First-principles data

## ZrN(100) on a Ga₃PO₇(112̄0) substrate
r²SCAN+rVV10 results
remark: this method failed a lab check: work of separation
work of separation: 2.60 J/m²